Calculated properties

## cobalt metal (Co) (#194), relaxed [0001] tensile loading at a fixed hydrostatic pressure of 8 GPa, with the pressurized crystal as the stress and strain reference
GGA-PBEsol results
total magnetization per 2-atom cell under 0% tensile strain: 3.1 μB
total magnetization per 2-atom cell under 1% tensile strain: 3.11 μB
total magnetization per 2-atom cell under 2.5% tensile strain: 3.14 μB
total magnetization per 2-atom cell under 5% tensile strain: 3.18 μB
total magnetization per 2-atom cell under 7.5% tensile strain: 3.22 μB
total magnetization per 2-atom cell under 10% tensile strain: 3.25 μB

## amorphous InGaO_x (In/Ga = 1/5), metal with a share of the trapped electrons at an O vacancy holding one H (charge -1; with two electrons trapped on metals)
HSE06 ΔSCF on r2SCAN geometries results
remark: not checked against measurements; a learned potential made the glass; without the cell's charged background, about 0.2 eV higher per unit of positive charge; some sites may ionize in a larger cell; some sites include a lasting rearrangement of the glass; most sites are probably less stable than at charge +1
In 3d ⟨ΔEb⟩ over 13 In sites (zero at the mean In binding energy of the film without defects): -0.55 eV
lowest In 3d chemical shift from the mean indium binding energy in the defect-free film (13 sites where the atom is indium): -1.13 eV
highest indium 3d binding-energy shift among the 13 sites occupied by indium, with that element's mean in the defect-free film taken as zero: -0.01 eV

## hydroxylated (-111) face of monoclinic-phase HfO2 with singly coordinated OH at 2.3 nm⁻² and bridging OH at 2.3 nm⁻², band of the antisymmetric C-H stretch of CH3 bonded to C (2 modes per cell) at the reacting site after the step O-H* + Si(nPr)Cl3 → O-Si(nPr)Cl2* + HCl, supercell cross-section 1.3 nm²
GGA-PBEsol results
remark: such values missed their lab check in r2SCAN+rVV10; the product may have lower forms
harmonic vibrational frequency (intensity-weighted average): 3020 1/cm

## reaction Al(N(CH3)2)2(iPr-amd)* → Al(N(CH3)2)(iPr-amd)* + N(CH3)2* on Al-terminated Ni2Al3(10-11), iPr-amd: N,N'-diisopropylacetamidinate
optB88-vdW//rev-vdW-DF2 results
remark: the same calculation in rev-vdW-DF2 missed its lab check
reaction barrier measured from the adsorbed reactant: 0.40 eV
apparent activation energy relative to the gas-phase reactant: -2.21 eV

## gaseous Se(NHMe)(NEtMe), name: (ethylmethylamido)(methylamido)selenium
CCSD(T)//ωB97X-D3(BJ) results
remark: not checked against measurements
ionisation energy (vertical): 8.28 eV

## [TeF2(OH)2(H2O)](aq) + HF(aq) = [TeF3(OH)(H2O)](aq) + H2O
PBE0-D3(BJ)/SMD//B3LYP-D4 with 12 explicit outer waters results
remark: not checked against measurements, and ωB97M-V/SMD's mean absolute error on binding constants is 2.5 log units
common logarithm of the reaction equilibrium constant at 25 °C: -1.1

## reaction Al(N(CH3)2)(C2H5)* → Al(N(CH3)2)* + C2H5* on Al-terminated D023-ZrAl3(110)
r2SCAN+rVV10//rev-vdW-DF2 results
remark: the same calculation in rev-vdW-DF2 missed its lab check
reaction barrier measured from the adsorbed reactant: 0.79 eV

## amorphous InGaO_x (In/Ga = 2/1), In atom (with a share of the trapped electrons; neighbours O at 2.17, 2.23, 2.31 and 2.34 Å; nearest metal Ga at 2.76 Å; 1.94 Å from the defect) at an O vacancy holding one H (charge -1; as H on metal; the missing O was bonded to 1 In and 2 Ga; nearest metals Ga at 1.7 Å, Ga at 1.9 Å, In at 1.9 Å, In at 3.2 Å and In at 3.3 Å)
LAK ΔSCF on r2SCAN geometries results
remark: not checked against measurements; a learned potential made the glass; it may ionize in a larger cell; metals trap two of the electrons, and in HSE06 such forms are almost never as stable as charge +1; without the cell's charged background, about 0.2 eV higher per unit of positive charge
In 3d core-level binding energy shift relative to the In average in the defect-free film: -0.18 eV